Calculated properties

PET-MAD-S 1.6+D3(BJ) (machine-learned potential) run on monoclinic SnSSe [C2/m, no. 12] finished: formation energy from the elements = -0.5 eV/atom
PET-MAD-S 1.6 (machine-learned potential) run on rock-salt TlI, (110) slab, 10.1 Å film finished: E_surf = 0.2 J/m²
PBEsol run on TiVGe2Si2 [F222], (110) surface, 8.4 Å film finished: workfunction = 4.2 eV
PBEsol run on Si4Ge3C [P-43m] finished: ρ_calc = 3.964 g/cm^3, mean nearest-neighbor separation = 2.142 angstrom, unit-cell edge length a = 5.234 angstrom, mean C–neighbor distance (4 nearest neighbors) = 2.009 angstrom, mean Ge–neighbor distance (4 nearest neighbors) = 2.364 angstrom
HSE06 run on InGaNAs, (11-20)-cut slab, about 8 Å thick (on the ordered crystal's own axes), with P for the outermost As finished: computed electronic band gap = 1.2 eV
PBEsol run on ScInAlGaO6 [R3] finished: static dielectric constant κ = 15
PW91 run on TiNbH4 [R-3m] finished: density of states N(E) averaged over approximately EF ± 0.4 eV = 0.391 states/eV per atom
PBEsol run on B2 AgCd, (110) slab, 9.4 Å film finished: workfunction = 4.4 eV
WC run on monoclinic BaN₂ [C2/c, no. 15] finished: density of states N(E) averaged over approximately EF ± 0.4 eV = 0.500 states/eV per atom
PBEsol run on hexagonal HfTi₃ [P6₃/mmc, no. 194], (0001) slab, 4.7 Å film finished: E_surf = 1.9 J/m²
LDA run on Fe2P-type Pt2Ge [P-62m] finished: density of states N(E) averaged over approximately EF ± 0.4 eV = 0.237 states/eV per atom
PBEsol run on orthorhombic HfTiN₂Cl₂ [Pmm2, no. 25], neutral Cl monovacancy (next to 2 Ti), 24-atom cell, from the pure elements (remark: doubtful: it includes the strain energy of another functional's geometry) finished: energy of formation = 3.4 eV